Relaxed structures from a DFT study of the reaction Ga(CH3)3(g) → Ga(CH3)2* + CH3* (dissociative adsorption; Ga(CH3)2 goes to the As atom and CH3 to the In atom) at two bonded surface atoms (bare In and bare As) on clean GaAs(110)

They can include metastable forms and reference structures, such as a clean host or a free molecule. Learned potentials proposed many of the starting structures, and made any amorphous part.

A slab (As30Ga29H12In), relaxed in r2SCAN+rVV10 with the first 24 atoms held:
72
Lattice="11.9806 0 0 0 11.2954 0 0 0 27.5" pbc="T T F"
H 0 0.529 6.033
H 3.994 0.529 6.033
H 7.987 0.529 6.033
H 1.997 3.73 6
H 5.99 3.73 6
H 9.984 3.73 6
H 0 6.176 6.033
H 3.994 6.176 6.033
H 7.987 6.176 6.033
H 1.997 9.378 6
H 5.99 9.378 6
H 9.984 9.378 6
As 0 1.412 7.282
As 3.994 1.412 7.282
As 7.987 1.412 7.282
Ga 1.997 2.824 7.282
Ga 5.99 2.824 7.282
Ga 9.984 2.824 7.282
As 0 7.06 7.282
As 3.994 7.06 7.282
As 7.987 7.06 7.282
Ga 1.997 8.472 7.282
Ga 5.99 8.472 7.282
Ga 9.984 8.472 7.282
Ga 3.994 5.571 9.242
Ga 7.987 5.574 9.242
Ga 11.978 5.566 9.238
Ga -0.001 11.223 9.239
Ga 3.994 11.223 9.249
As 1.998 4.157 9.293
As 5.991 4.159 9.289
As 9.981 4.158 9.295
As 1.993 9.812 9.288
As 5.992 9.811 9.293
As 9.985 9.812 9.289
Ga 7.988 11.226 9.251
Ga 1.983 8.38 11.245
Ga 9.994 8.377 11.245
As 3.996 1.314 11.285
As 7.987 1.314 11.287
As 11.979 1.314 11.266
Ga 1.998 2.734 11.262
Ga 5.991 2.743 11.26
Ga 9.983 2.737 11.266
As 11.979 6.943 11.267
As 3.986 6.974 11.258
As 7.991 6.973 11.26
Ga 5.988 8.393 11.265
As 5.989 4.226 13.212
As 1.985 9.799 13.24
As 9.995 9.8 13.239
As 2.005 4.16 13.264
As 9.976 4.163 13.267
Ga 0.001 5.578 13.342
Ga 3.984 5.615 13.322
Ga 7.995 5.612 13.326
As 5.99 9.829 13.265
Ga 0.001 11.235 13.33
Ga 3.971 11.226 13.352
Ga 8.012 11.226 13.352
Ga 1.965 2.324 14.828
Ga 10.006 2.324 14.829
Ga 1.987 7.983 14.825
Ga 5.984 7.989 14.821
Ga 9.988 7.986 14.825
In 5.982 2.326 14.96
As 11.977 1.13 15.492
As 3.989 6.8 15.491
As 7.986 6.802 15.487
As 11.977 6.789 15.497
As 3.841 1.025 15.565
As 8.13 1.03 15.563

A slab (As30C3Ga30H21In), relaxed in r2SCAN+rVV10 with the first 24 atoms held:
85
Lattice="11.9806 0 0 0 11.2954 0 0 0 27.5" pbc="T T F"
H 0 0.529 6.033
H 3.994 0.529 6.033
H 7.987 0.529 6.033
H 1.997 3.73 6
H 5.99 3.73 6
H 9.984 3.73 6
H 0 6.176 6.033
H 3.994 6.176 6.033
H 7.987 6.176 6.033
H 1.997 9.378 6
H 5.99 9.378 6
H 9.984 9.378 6
As 0 1.412 7.282
As 3.994 1.412 7.282
As 7.987 1.412 7.282
Ga 1.997 2.824 7.282
Ga 5.99 2.824 7.282
Ga 9.984 2.824 7.282
As 0 7.06 7.282
As 3.994 7.06 7.282
As 7.987 7.06 7.282
Ga 1.997 8.472 7.282
Ga 5.99 8.472 7.282
Ga 9.984 8.472 7.282
Ga 3.995 5.573 9.242
Ga 7.988 5.575 9.244
Ga 11.979 5.568 9.241
Ga 0.001 11.223 9.24
Ga 3.993 11.222 9.246
Ga 7.986 11.222 9.249
As 1.998 4.159 9.292
As 5.992 4.16 9.288
As 9.982 4.157 9.294
As 1.994 9.81 9.29
As 5.99 9.81 9.292
As 9.986 9.814 9.289
Ga 1.986 8.376 11.246
As 3.993 1.318 11.279
As 7.987 1.311 11.287
As 11.977 1.312 11.271
Ga 1.991 2.734 11.259
Ga 5.995 2.741 11.257
Ga 9.981 2.737 11.266
As 11.977 6.95 11.267
As 3.989 6.973 11.257
As 7.997 6.98 11.259
Ga 5.991 8.39 11.261
Ga 9.997 8.388 11.251
As 1.998 4.185 13.242
As 5.993 4.247 13.19
As 1.984 9.775 13.243
As 9.972 4.172 13.259
Ga 3.985 5.632 13.334
Ga 7.997 5.638 13.335
Ga 11.971 5.598 13.35
As 5.995 9.806 13.258
As 9.997 9.799 13.257
Ga 0.013 11.225 13.329
Ga 3.973 11.193 13.31
Ga 8.003 11.218 13.349
Ga 10.011 2.339 14.819
Ga 1.906 2.382 14.821
Ga 5.985 8.047 14.937
Ga 9.986 7.982 14.85
In 6.079 2.389 14.962
Ga 1.982 8.037 14.95
As 3.867 1.151 15.45
As 11.972 1.138 15.499
As 3.99 6.782 15.481
As 7.988 6.802 15.507
As 11.968 6.778 15.509
As 8.156 1.019 15.576
H 2.022 9.866 16.142
H 5.792 9.942 16.151
C 2.248 9.72 17.211
C 5.565 9.822 17.22
H 2.477 8.675 17.438
H 5.402 8.769 17.469
Ga 3.872 10.836 17.576
H 1.344 10.007 17.749
H 6.442 10.179 17.762
C 3.824 0.875 19.019
H 2.925 1.491 18.96
H 4.696 1.53 18.986
H 3.821 0.371 19.989

A slab (As30C3Ga30H21In), relaxed in r2SCAN+rVV10 with the first 24 atoms held:
85
Lattice="11.9806 0 0 0 11.2954 0 0 0 27.5" pbc="T T F"
H 0 0.529 6.033
H 3.994 0.529 6.033
H 7.987 0.529 6.033
H 1.997 3.73 6
H 5.99 3.73 6
H 9.984 3.73 6
H 0 6.176 6.033
H 3.994 6.176 6.033
H 7.987 6.176 6.033
H 1.997 9.378 6
H 5.99 9.378 6
H 9.984 9.378 6
As 0 1.412 7.282
As 3.994 1.412 7.282
As 7.987 1.412 7.282
Ga 1.997 2.824 7.282
Ga 5.99 2.824 7.282
Ga 9.984 2.824 7.282
As 0 7.06 7.282
As 3.994 7.06 7.282
As 7.987 7.06 7.282
Ga 1.997 8.472 7.282
Ga 5.99 8.472 7.282
Ga 9.984 8.472 7.282
Ga 0.003 5.568 9.241
Ga 3.993 5.575 9.244
Ga 7.986 5.573 9.242
Ga -0.001 11.223 9.24
Ga 3.995 11.222 9.249
Ga 7.988 11.222 9.247
As 1.999 4.157 9.294
As 5.989 4.16 9.288
As 9.983 4.16 9.292
As 1.995 9.814 9.289
As 5.991 9.81 9.293
As 9.987 9.811 9.289
Ga 9.995 8.375 11.243
As 0.003 1.312 11.271
As 3.994 1.311 11.287
As 7.988 1.318 11.281
Ga 1.999 2.737 11.265
Ga 5.986 2.74 11.256
Ga 9.99 2.735 11.259
As 0.004 6.95 11.267
As 3.984 6.98 11.259
As 7.992 6.973 11.257
Ga 1.984 8.388 11.25
Ga 5.99 8.391 11.263
As 5.988 4.246 13.189
As 9.984 4.187 13.242
As 9.998 9.771 13.239
As 2.008 4.172 13.259
Ga 3.984 5.636 13.334
Ga 7.996 5.633 13.334
As 1.983 9.799 13.257
As 5.987 9.808 13.262
Ga 3.977 11.219 13.35
Ga 8.011 11.192 13.312
Ga 11.967 11.224 13.329
Ga 0.011 5.6 13.351
Ga 1.969 2.339 14.819
Ga 10.075 2.385 14.821
Ga 1.997 7.982 14.85
Ga 5.999 8.038 14.928
In 5.901 2.39 14.962
Ga 10.003 8.043 14.96
As 0.007 1.138 15.498
As 8.115 1.155 15.451
As 0.017 6.778 15.51
As 3.995 6.8 15.506
As 7.993 6.781 15.481
As 3.823 1.019 15.576
H 9.883 9.847 16.092
H 6.193 9.929 16.186
C 9.729 9.705 17.174
C 6.422 9.854 17.26
H 9.493 8.668 17.427
H 6.552 8.808 17.55
Ga 8.129 10.848 17.581
H 10.664 9.992 17.657
H 5.554 10.257 17.786
H 9.17 1.463 18.947
C 8.25 0.881 19.024
H 7.403 1.568 19.008
H 8.253 0.376 19.994

A slab (As30C3Ga30H21In), relaxed in r2SCAN+rVV10 with the first 24 atoms held:
85
Lattice="11.9806 0 0 0 11.2954 0 0 0 27.5" pbc="T T F"
H 0 0.529 6.033
H 3.994 0.529 6.033
H 7.987 0.529 6.033
H 1.997 3.73 6
H 5.99 3.73 6
H 9.984 3.73 6
H 0 6.176 6.033
H 3.994 6.176 6.033
H 7.987 6.176 6.033
H 1.997 9.378 6
H 5.99 9.378 6
H 9.984 9.378 6
As 0 1.412 7.282
As 3.994 1.412 7.282
As 7.987 1.412 7.282
Ga 1.997 2.824 7.282
Ga 5.99 2.824 7.282
Ga 9.984 2.824 7.282
As 0 7.06 7.282
As 3.994 7.06 7.282
As 7.987 7.06 7.282
Ga 1.997 8.472 7.282
Ga 5.99 8.472 7.282
Ga 9.984 8.472 7.282
Ga 0.001 5.565 9.238
Ga 3.996 5.572 9.242
Ga 7.986 5.57 9.239
Ga -0.001 11.226 9.242
Ga 3.993 11.224 9.247
As 2 4.158 9.294
As 5.991 4.157 9.291
As 9.983 4.158 9.293
As 1.993 9.812 9.289
As 5.99 9.812 9.292
As 9.985 9.812 9.289
Ga 7.987 11.226 9.251
Ga 1.982 8.376 11.244
Ga 9.993 8.374 11.242
As 0 1.321 11.269
As 3.998 1.328 11.272
As 7.988 1.32 11.284
Ga 1.995 2.743 11.269
Ga 9.983 2.742 11.268
Ga 5.996 2.75 11.27
As 11.978 6.94 11.268
As 3.986 6.972 11.261
As 7.992 6.965 11.258
Ga 5.994 8.383 11.255
As 5.979 4.204 13.229
As 1.992 9.811 13.23
As 6.015 9.824 13.246
As 9.997 9.806 13.226
As 2.001 4.167 13.273
As 9.966 4.161 13.277
Ga 3.992 5.614 13.33
Ga 7.979 5.607 13.328
Ga 11.974 5.577 13.346
Ga 4.003 11.204 13.295
Ga 8.017 11.241 13.349
Ga 11.979 11.238 13.326
Ga 1.931 2.327 14.836
Ga 9.97 2.32 14.841
Ga 1.994 8 14.815
Ga 6.002 8.003 14.819
Ga 10.002 7.998 14.812
In 5.973 2.423 15.118
As 3.803 0.976 15.504
As 11.947 1.129 15.491
As 0.008 6.802 15.495
As 3.997 6.829 15.486
As 8.002 6.821 15.484
As 8.101 1.009 15.561
H 6.128 4.617 16.463
H 2.586 4.206 16.71
C 6.031 3.889 17.274
H 7.013 3.489 17.527
C 2.711 3.627 17.631
Ga 4.424 2.663 17.677
H 1.866 2.947 17.759
H 5.726 4.528 18.118
H 2.676 4.353 18.45
H 5.813 0.703 18.541
C 4.948 1.248 18.921
H 4.134 0.542 19.081
H 5.221 1.686 19.885

A slab (As30C3Ga30H21In), relaxed in r2SCAN+rVV10 with the first 24 atoms held:
85
Lattice="11.9806 0 0 0 11.2954 0 0 0 27.5" pbc="T T F"
H 0 0.529 6.033
H 3.994 0.529 6.033
H 7.987 0.529 6.033
H 1.997 3.73 6
H 5.99 3.73 6
H 9.984 3.73 6
H 0 6.176 6.033
H 3.994 6.176 6.033
H 7.987 6.176 6.033
H 1.997 9.378 6
H 5.99 9.378 6
H 9.984 9.378 6
As 0 1.412 7.282
As 3.994 1.412 7.282
As 7.987 1.412 7.282
Ga 1.997 2.824 7.282
Ga 5.99 2.824 7.282
Ga 9.984 2.824 7.282
As 0 7.06 7.282
As 3.994 7.06 7.282
As 7.987 7.06 7.282
Ga 1.997 8.472 7.282
Ga 5.99 8.472 7.282
Ga 9.984 8.472 7.282
Ga 4.003 5.57 9.242
Ga 7.981 5.568 9.237
Ga 11.978 5.566 9.235
Ga -0.001 11.223 9.241
Ga 3.994 11.219 9.235
As 5.991 4.15 9.304
As 1.999 4.163 9.292
As 9.981 4.158 9.293
As 1.994 9.809 9.291
As 5.991 9.809 9.292
As 9.984 9.813 9.288
Ga 7.986 11.227 9.25
As 4 1.34 11.242
Ga 1.986 8.363 11.241
Ga 9.992 8.382 11.247
As 7.984 1.324 11.278
As 11.977 1.322 11.266
Ga 1.99 2.744 11.263
Ga 9.977 2.744 11.269
Ga 6.002 2.761 11.308
As 11.975 6.943 11.264
As 3.992 6.961 11.268
As 7.997 6.965 11.253
Ga 5.997 8.378 11.254
As 1.986 9.808 13.222
As 6.017 9.824 13.243
As 9.969 9.82 13.229
Ga 4.001 11.197 13.224
As 2.011 4.173 13.268
As 5.996 4.15 13.303
As 9.963 4.163 13.273
Ga 4.037 5.594 13.337
Ga 7.955 5.597 13.31
Ga 11.969 5.572 13.333
Ga 11.969 11.226 13.313
Ga 7.992 11.287 13.361
Ga 1.863 2.333 14.812
Ga 9.966 2.32 14.837
Ga 1.982 7.989 14.801
Ga 6.003 8.001 14.821
Ga 9.985 8.002 14.802
As 3.959 1.249 15.284
As 11.935 1.117 15.496
As 3.99 6.833 15.487
As 7.997 6.809 15.474
As 11.974 6.8 15.478
As 8.115 1.021 15.564
In 6.181 2.784 15.565
H 1.288 9.958 16.655
H 6.324 10.106 16.67
Ga 3.792 10.629 16.761
C 5.866 3.898 17.399
H 4.868 4.333 17.399
C 2.082 9.935 17.404
C 5.53 10.008 17.414
H 6.605 4.695 17.479
H 2.197 8.927 17.807
H 5.476 8.981 17.778
H 5.972 3.218 18.245
H 1.745 10.591 18.214
H 5.825 10.651 18.251

A slab (As30C3Ga30H21In), relaxed in r2SCAN+rVV10 with the first 24 atoms held:
85
Lattice="11.9806 0 0 0 11.2954 0 0 0 27.5" pbc="T T F"
H 0 0.529 6.033
H 3.994 0.529 6.033
H 7.987 0.529 6.033
H 1.997 3.73 6
H 5.99 3.73 6
H 9.984 3.73 6
H 0 6.176 6.033
H 3.994 6.176 6.033
H 7.987 6.176 6.033
H 1.997 9.378 6
H 5.99 9.378 6
H 9.984 9.378 6
As 0 1.412 7.282
As 3.994 1.412 7.282
As 7.987 1.412 7.282
Ga 1.997 2.824 7.282
Ga 5.99 2.824 7.282
Ga 9.984 2.824 7.282
As 0 7.06 7.282
As 3.994 7.06 7.282
As 7.987 7.06 7.282
Ga 1.997 8.472 7.282
Ga 5.99 8.472 7.282
Ga 9.984 8.472 7.282
Ga 3.995 5.573 9.242
Ga 7.988 5.575 9.244
Ga 11.979 5.568 9.241
Ga 0.001 11.223 9.24
Ga 3.993 11.222 9.247
Ga 7.986 11.222 9.249
As 1.998 4.159 9.292
As 5.992 4.16 9.288
As 9.982 4.157 9.294
As 1.994 9.81 9.289
As 5.99 9.81 9.292
As 9.986 9.814 9.289
Ga 1.986 8.376 11.245
As 3.993 1.318 11.28
As 7.987 1.311 11.287
As 11.978 1.312 11.271
Ga 1.991 2.734 11.259
Ga 5.995 2.741 11.257
Ga 9.981 2.736 11.265
As 11.977 6.95 11.267
As 3.989 6.973 11.257
As 7.997 6.98 11.259
Ga 5.991 8.39 11.261
Ga 9.997 8.388 11.251
As 1.998 4.185 13.242
As 5.993 4.247 13.19
As 1.984 9.775 13.243
As 9.973 4.172 13.259
Ga 3.985 5.633 13.334
Ga 7.997 5.637 13.335
Ga 11.971 5.598 13.35
As 5.995 9.806 13.258
As 9.997 9.799 13.257
Ga 0.013 11.225 13.329
Ga 3.973 11.193 13.311
Ga 8.003 11.218 13.349
Ga 10.011 2.339 14.819
Ga 1.906 2.382 14.821
Ga 5.985 8.047 14.937
Ga 9.986 7.982 14.85
In 6.078 2.389 14.963
Ga 1.982 8.037 14.95
As 11.972 1.138 15.499
As 3.867 1.151 15.451
As 3.99 6.782 15.481
As 7.988 6.802 15.507
As 11.967 6.778 15.509
As 8.156 1.019 15.576
H 2.027 9.865 16.139
H 5.791 9.941 16.152
C 2.247 9.718 17.208
C 5.566 9.825 17.223
H 2.475 8.673 17.437
H 5.409 8.772 17.475
Ga 3.871 10.834 17.578
H 1.342 10.007 17.743
H 6.442 10.188 17.762
C 3.817 0.869 19.025
H 2.915 1.48 18.968
H 4.686 1.528 18.994
H 3.817 0.361 19.993

A slab (As30C3Ga30H21In), relaxed in r2SCAN+rVV10 with the first 24 atoms held:
85
Lattice="11.9806 0 0 0 11.2954 0 0 0 27.5" pbc="T T F"
H 0 0.529 6.033
H 3.994 0.529 6.033
H 7.987 0.529 6.033
H 1.997 3.73 6
H 5.99 3.73 6
H 9.984 3.73 6
H 0 6.176 6.033
H 3.994 6.176 6.033
H 7.987 6.176 6.033
H 1.997 9.378 6
H 5.99 9.378 6
H 9.984 9.378 6
As 0 1.412 7.282
As 3.994 1.412 7.282
As 7.987 1.412 7.282
Ga 1.997 2.824 7.282
Ga 5.99 2.824 7.282
Ga 9.984 2.824 7.282
As 0 7.06 7.282
As 3.994 7.06 7.282
As 7.987 7.06 7.282
Ga 1.997 8.472 7.282
Ga 5.99 8.472 7.282
Ga 9.984 8.472 7.282
Ga 0.003 5.568 9.241
Ga 3.993 5.574 9.244
Ga 7.986 5.573 9.242
Ga 0 11.223 9.24
Ga 3.995 11.223 9.249
Ga 7.988 11.222 9.247
As 1.999 4.157 9.294
As 5.99 4.16 9.288
As 9.983 4.159 9.292
As 1.995 9.814 9.289
As 5.991 9.81 9.292
As 9.987 9.811 9.289
Ga 9.996 8.376 11.245
As 0.004 1.312 11.27
As 3.994 1.31 11.287
As 7.988 1.318 11.281
Ga 2 2.736 11.265
Ga 5.986 2.741 11.257
Ga 9.99 2.734 11.259
As 0.004 6.95 11.267
As 3.984 6.98 11.259
As 7.992 6.973 11.257
Ga 1.985 8.387 11.251
Ga 5.99 8.39 11.26
As 5.989 4.246 13.19
As 9.984 4.185 13.242
As 9.998 9.773 13.242
As 2.01 4.171 13.258
Ga 0.011 5.598 13.349
Ga 3.985 5.637 13.335
Ga 7.997 5.632 13.334
As 1.984 9.799 13.257
As 5.987 9.806 13.258
Ga 3.978 11.217 13.35
Ga 8.009 11.192 13.311
Ga 11.968 11.225 13.328
Ga 1.972 2.338 14.819
Ga 10.077 2.383 14.82
Ga 1.996 7.981 14.85
Ga 5.998 8.044 14.935
In 5.903 2.389 14.962
Ga 10.001 8.037 14.952
As 0.01 1.138 15.498
As 8.116 1.153 15.451
As 0.015 6.776 15.509
As 3.994 6.801 15.507
As 7.993 6.782 15.481
As 3.826 1.018 15.576
H 6.236 9.908 16.148
H 9.957 9.869 16.13
C 9.739 9.719 17.2
C 6.429 9.831 17.229
H 9.506 8.674 17.426
H 6.571 8.788 17.524
Ga 8.123 10.843 17.578
H 10.649 10.001 17.733
H 5.541 10.223 17.729
C 8.193 0.878 19.025
H 7.326 1.54 19.002
H 9.096 1.486 18.957
H 8.203 0.372 19.994

A slab (As30C3Ga30H21In), relaxed in r2SCAN+rVV10 with the first 24 atoms held:
85
Lattice="11.9806 0 0 0 11.2954 0 0 0 27.5" pbc="T T F"
H 0 0.529 6.033
H 3.994 0.529 6.033
H 7.987 0.529 6.033
H 1.997 3.73 6
H 5.99 3.73 6
H 9.984 3.73 6
H 0 6.176 6.033
H 3.994 6.176 6.033
H 7.987 6.176 6.033
H 1.997 9.378 6
H 5.99 9.378 6
H 9.984 9.378 6
As 0 1.412 7.282
As 3.994 1.412 7.282
As 7.987 1.412 7.282
Ga 1.997 2.824 7.282
Ga 5.99 2.824 7.282
Ga 9.984 2.824 7.282
As 0 7.06 7.282
As 3.994 7.06 7.282
As 7.987 7.06 7.282
Ga 1.997 8.472 7.282
Ga 5.99 8.472 7.282
Ga 9.984 8.472 7.282
Ga 0 5.565 9.237
Ga 3.996 5.572 9.242
Ga 7.985 5.57 9.239
Ga 3.993 11.223 9.247
Ga 11.979 11.225 9.242
As 2 4.159 9.294
As 5.991 4.157 9.291
As 9.982 4.158 9.293
As 1.993 9.812 9.289
As 5.99 9.812 9.292
As 9.985 9.812 9.289
Ga 7.987 11.226 9.251
Ga 1.981 8.375 11.243
Ga 9.993 8.374 11.242
As -0.001 1.321 11.268
As 3.997 1.328 11.272
As 7.987 1.321 11.284
Ga 1.994 2.744 11.268
Ga 9.982 2.743 11.268
Ga 5.996 2.751 11.27
As 11.977 6.94 11.268
As 3.986 6.972 11.261
As 7.991 6.965 11.258
Ga 5.993 8.384 11.255
As 5.979 4.204 13.231
As 1.99 9.812 13.228
As 6.014 9.825 13.245
As 9.996 9.806 13.226
As 2.001 4.166 13.272
As 9.965 4.162 13.277
Ga 3.991 5.614 13.331
Ga 7.978 5.607 13.329
Ga 11.974 5.577 13.347
Ga 4.001 11.205 13.294
Ga 8.017 11.241 13.349
Ga 11.978 11.238 13.326
Ga 1.931 2.328 14.837
Ga 9.969 2.32 14.841
Ga 1.993 8.001 14.814
Ga 6.001 8.005 14.818
Ga 10.001 7.998 14.812
In 5.971 2.42 15.119
As 3.802 0.974 15.505
As 11.946 1.13 15.49
As 0.007 6.802 15.495
As 3.997 6.831 15.486
As 8.001 6.821 15.484
As 8.1 1.008 15.561
H 6.112 4.621 16.471
H 2.573 4.238 16.656
C 6.014 3.888 17.277
H 6.993 3.471 17.517
C 2.682 3.667 17.584
Ga 4.387 2.69 17.667
H 1.829 2.997 17.71
H 5.731 4.521 18.133
H 2.643 4.403 18.393
H 5.72 0.709 18.576
C 4.864 1.282 18.937
H 4.031 0.599 19.1
H 5.137 1.729 19.897
